CH2-adsorbed α-quartz SiO2 (0001) surface, 9.7 geminal silanol groups/nm² (non-dissociative adsorption, θ = 0.70 nm⁻²) was studied in HSE06-D3//r²SCAN+rVV10 (remark: the same calculation in r2SCAN+rVV10 missed its lab check; at best metastable, as a reacted form is lower in r2SCAN+rVV10), where its adsorption energy (negative if bound) equals -0.88 eV.
A Ga atom (neighbours O at 1.88, 1.90 and 1.92 Å; H at 1.58 Å; nearest metal In at 3.05 Å; 1.58 Å from the defect) at an O vacancy holding one H (charge +1; as H on metal; the missing O was bonded to 2 Ga and 1 Zn; nearest metals Ga at 1.8 Å, Ga at 2.1 Å, Zn at 2.7 Å, In at 3.6 Å and In at 3.9 Å) in InGaZnO4 in a low-density amorphous state at 5.24 g/cm³ was studied in LAK ΔSCF on r²SCAN geometries (remark: not checked against measurements; a learned potential made the glass; without the cell's charged background, about 0.2 eV higher per unit of positive charge), where its core-level Ga 2p binding-energy shift (relative to its element's mean in the defect-free film) equals 0.64 eV.